DFT results

tetragonal Ag2CuAl intermetallic (I-4m2)
functional: PET-OMat-S (machine-learned potential)
wavenumber of the lowest-lying optical phonon at the Brillouin zone centre (negative if imaginary): 102.3 cm⁻¹